Simulation summary

ScGaGe in Cmcm by r2SCAN -> volume 18.1 Å³ per atom